Calculated properties

Formula	Functional	Remark	Result
gas-phase dissociative electron attachment e⁻ + SnEt2Cl → SnEtCl + C2H5⁻	r²SCAN-D4//ωB97X-D3(BJ)	not checked against measurements	thermochemical threshold at 0 K 1.63 eV
the gas-phase dissociation InMe(vinyl) → In(vinyl) + CH3	PBE0-D3(BJ)//ωB97X-D3(BJ)	not checked against measurements	bond dissociation energy at 0 K 1.09 eV